Calculated properties

We ran RPBE on rescaled PBEsol geometries on the (4 0 1) face of iridium (Ir) [Fm3̄m, no. 225] (vicinal to (100), no surface reconstruction) (remark: not checked against measurements) and found that its work function is 5.08 eV. When Ir (phase not stated) is measured, the work function is 5.4 eV (value at 0 K, vacuum thermionic emission).